First-principles data

Task: estimate the ωB97X-D3(BJ) result for the transition state of the gas-phase silylation VOCl3 + Si2Cl6 → VO(SiCl3)Cl2 + SiCl4 (singlet path).
Answer: r_V–Cl (breaking bond) 2.42 Å, Mayer bond order (MBO) of the V–Cl bond being broken 0.62, Si–Si distance of the bond being broken 2.73 Å, Mayer bond-order index for the dissociating Si-Si bond 0.38, r(V–Si) for the bond being formed 2.77 Å and MBO of the forming V–Si bond 0.45